DFT results

formula  symmetry  case  method  remark  result  expt.
Cd2SSe  Pmmn, #59  neutral selenium on the sulfur site (Se_S), 32-atom cell, from the pure elements  HSE06  -  energy of formation 0.1 eV  -
Pd5AuCu2  I4/mmm  neutral Au vacancy, 32-atom cell  r2SCAN  -  DOS within ~0.4 eV of E_F 0.843 states/eV per atom  -
Ca3CrN3  Cmcm, #63  neutral missing calcium atom (v_Ca) (site 1 of 2), 28-atom cell  r2SCAN  -  DOS within ~0.4 eV of E_F 0.186 states/eV per atom; spin polarization near the Fermi level 48.02 %; net spin magnetization integrated over the cell 2 Bohr magnetons  -
LiZrMn2Se6  P-3m1, #164  neutral missing selenium atom (v_Se) (next to 3 Zr), 30-atom cell, from the pure elements  rVV10  -  energy of formation 2.9 eV  -
Ti4NiCu  P4/mmm, #123  -  r2SCAN+rVV10  -  atomic volume 15 Å³ per atom  -
Hf4CuSi  P4/mcc, #124  zirconium incorporated on the hafnium sublattice (Zr_Hf), 1 in 16  PBEsol  -  DOS within ~0.4 eV of E_F 0.946 states/eV per atom  -
MgSn2  R32, #155  zinc incorporated on the magnesium sublattice (Zn_Mg), 1 in 8  BEEF-vdW  doubtful: it includes the strain energy of another functional's geometry  substitution energy 0.4 eV  -
Ba2AgIn2  C2/m  Cd substituting for In (3-fold site), 1 in 12  HISS  -  DOS within ~0.4 eV of E_F 0.453 states/eV per atom  -
Mg4YAg  Pmma, #51  -  OFR2  doubtful: it includes the strain energy of another functional's geometry  heat of formation -0.1 eV per atom  -
GaAlN2  R3m, #160  -  r2SCAN  -  cell length a 3.135 Å; c lattice constant 30.73 Å  -
Ag2AuVS4  I-42m  neutral V-on-Au antisite, 32-atom cell, from the pure elements  SCAN  doubtful: it includes the strain energy of another functional's geometry  energy of formation -1.9 eV  -
IrNi5(10-10)  P-62m, #189  15.0 Å film  HSE03  doubtful: it includes the strain energy of another functional's geometry  γ_surf 1.4 J m⁻²  -
ZrAuIn(110)  F-43m, #216  15.9 Å film  PBEsol  -  γ_surf 1.8 J m⁻²  -
Cu5Au3In  Imm2, #44  -  r2SCAN  -  average bond length from Au to its 12 closest atoms 2.762 Å  -
K2Rh2Se3S  Cm, #8  -  PBEsol  -  directional harmonic mean hole mass ⟨1/m_h*⟩⁻¹ 1.289 m_e; Hill shear modulus 31.98 GPa; aggregate Young's modulus Y (VRH) 81.69 GPa; ω_max(Γ) of the simulation cell 297.1 cm-1; excess enthalpy over a mechanical mixture of P-3m1 KRhSe2 and P-3m1 KRhS2 7.878 meV atom⁻¹; ν_H 0.277  -
Ag2TcI6  R-3  neutral Ag vacancy, 36-atom cell, from the pure elements  SG4  doubtful: it includes the strain energy of another functional's geometry  energy of formation 0.4 eV  -
Cu2CdSiSe3Te(010)  Cm, #8  8.2 Å film  r2SCAN  -  γ_surf 0.5 J m⁻²  -
Co6PdPtNi  Cm, #8  -  PET-OMat-S (machine-learned potential)  -  compression modulus 165 GPa  -
WMoIrRh  Pmmm, #47  gold incorporated on the rhodium sublattice (Au_Rh), 1 in 8  HSE06  -  DOS within ~0.4 eV of E_F 0.387 states/eV per atom  -
AuCuGa2O4  P-6m2  (11-20) surface, 4.5 Å film  MACE-MPA-0+D3(BJ) (machine-learned potential)  -  γ_surf 1.3 J m⁻²  -
V2CGe  R3m  (11-20) surface, 7.4 Å film  HSE06  doubtful: it includes the strain energy of another functional's geometry  γ_surf 2.3 J m⁻²  -
TiRu2Al(110)  P4/mmm, #123  4.3 Å film  r2SCAN  -  γ_surf 2.6 J m⁻²  -
AgCu3In(001)  P-1, #2  6.1 Å film  LDA  doubtful: it includes the strain energy of another functional's geometry  γ_surf 1.2 J m⁻²  -
Ta3TiC3Si(010)  Cm, #8  7.6 Å film  HSE06  -  WF 3.6 eV  -
Hf3Rh2In3  P-62m, #189  iridium incorporated on the rhodium sublattice (Ir_Rh), 1 in 6  r2SCAN  -  DOS within ~0.4 eV of E_F 0.424 states/eV per atom  -
IrBi2(001)  C2/m, #12  11.4 Å film  HISS  -  calculated band gap 0.0 eV  bulk IrBi2 (phase not stated): band gap 0 eV (a metal, no gap)
LaAu2GaSn(100)  P4/nmm, #129  9.1 Å film  MS1  -  WF 4.0 eV  -
D022 TiAl3  I4/mmm  Bi substituting for Al (site 2 of 2), 1 in 27  PET-MAD-S 1.6 (machine-learned potential)  -  substitution energy 1.6 eV  -
BiTeSe4  P-1  sheet, 3 layers  HSE06+D3(BJ)  -  DOS within ~0.2 eV of E_F 0.494 states/eV per atom  -
SrPdRuGe2  I-4m2  (100) surface, 4.2 Å film  PBEsol  doubtful  DOS within ~0.2 eV of E_F 0.727 states/eV per atom  -
Ge2Si3C3  Amm2, #38  neutral silicon on the carbon site (Si_C) (site 2 of 2), 32-atom cell  SOGGA  -  DOS within ~0.4 eV of E_F 0.122 states/eV per atom  -
CuVO3(010)  Cm, #8  9.4 Å film  PBEsol  -  E_vac − E_CBM 4.7 eV  -